Calculated properties

Sc2Hf3N4 [P-3m1]; HSE06; calculated band gap 0.0 eV
MgAg3Ga3 [R-3], (10-11) facet, 12.2 Å slab; r2SCAN+D3(BJ); surface energy 1.1 J/m²
IrCoCuAl [F-43m], (110) facet, 6.2 Å slab; r²SCAN; net magnetic moment 0.5 μB per atom
Nb4VC2N3 [P3m1], iron dopant on a vanadium site, 1 in every 4 substituted; HSE06; density of states within about 0.4 eV of the Fermi level 0.268 states/eV per atom